[ωB97M-V//ωB97X-D3(BJ)] gas-phase dissociation InMe(NHMe)⁻ → InMe⁻ + NHMe (remark: not checked against measurements): dissociation energy at 0 K = 2.72 eV
[rev-vdW-DF2] Ni(CH2CHCH2)2* + H* → Ni(CH2CHCH2)* + CH3CHCH2* over the Ni-terminated δ-Ni2Si (100) surface (cell axes b < a < c) (remark: this method missed its lab check; the barrier may be far too high, as the path may not begin at the reactant's lowest pose): E_act vs. separately adsorbed reactants = 0.62 eV